Computed values

| crystal | symmetry | system | theory | mean NN distance [Å] | slab thickness between the outermost nuclei [Å] | shortest interatomic contact [Å] |
|---|---|---|---|---|---|---|
| Hf4SbAsP2 | P-6m2, #187 | (11-20) facet, film thickness 9.3 Å | r2SCAN meta-GGA | 2.553 | 8.341 | 2.442 |